Simulation summary

NdCo2As2 (I4/mmm) | TASK | DOS near EF (about ±0.2 eV) 0.962 states/eV per atom | spin polarisation near the Fermi level 41.38 % | highest spin moment of any atom 3.138 μ_B
CuFe₂Ge₂ (#51) | r²SCAN | DOS near EF (about ±0.4 eV) 0.510 states/eV per atom | spin polarisation near the Fermi level -31.33 % | highest spin moment of any atom 2.439 μ_B
La2CuIn7 (P4mm) | GGA-PBEsol | DOS near EF (about ±0.4 eV) 0.422 states/eV per atom
Cu₂InSeS₂ (#9) | GGA-PBEsol | Debye characteristic temperature from elastic data 255.0 K
In₂STe₂ (#8), neutral missing In atom, supercell size: 35 atoms, reference: pure elements | HSE06 (remark: doubtful: the cell, or its vacuum, may be too small for this result) | energy of formation 3.3 eV
BaSr₂FeO₅(010) surface (#71), 5.8-Å-thick slab | HSE06 | net magnetic moment μ 0.4 Bohr magnetons per atom
SrCaPt8B2 (P6/mmm), C substituting for B, 25% C | HSE06 | DOS near EF (about ±0.4 eV) 0.342 states/eV per atom
SrSnS₂(100) surface (#31), 4.1-Å-thick slab | HISS | ionization energy 5.1 eV
Zr₆AuGa (#200), neutral Zr on the Au site, supercell size: 32 atoms, reference: pure elements | r²SCAN | energy of formation 2.8 eV
Co2NiAg (I4/mmm), Al substituting for Co, 1 in 18 | r²SCAN | DOS near EF (about ±0.4 eV) 0.848 states/eV per atom | spin polarisation near the Fermi level -67.06 % | net magnetic moment of the simulation cell (spin only) 38.02 μ_B | highest spin moment of any atom 2.064 μ_B
Ge₃N₄ (#141), substitutional Co on the Ge site (4-fold site), sublattice concentration 1/12 | r²SCAN | lattice constant a 5.821 Å | length of lattice vector c 8.235 Å | average of the 4 shortest interatomic distances from the doping site 1.906 Å | change in cell volume per atom 0.348 %
VMo₄ (#166) | HSE06 (remark: doubtful: it includes the strain energy of another functional's geometry) | formation enthalpy -0.1 eV per atom
Cd₂InSbO₆ (#146) | mBEEF | calculated maximum gap around the Fermi energy 1.390 eV | calculated gap between the highest occupied and lowest unoccupied levels 1.390 eV
ScNbO₄(010) surface (#15), 5.2-Å-thick slab | PBEsol+DMFT | largest lasting magnetic moment of any d shell in the paramagnetic regime 0.000 μ_B | largest instantaneous d-shell magnetic moment 1.376 μ_B
RuRh₂Co₂Al₅ (#8), substitutional Fe on the Al site (next to 6 Al, 3 Co, 4 Rh and 1 Ru), sublattice concentration 1/15 | GGA-PBEsol (remark: doubtful: it relaxed to a cell whose proportions differ from the given one's by over 8%) | substitution energy E_sub 1.9 eV
BaAuGa2 (Cmcm), (001) surface, 10.8 Å film | HSE06 | electron work function 3.1 eV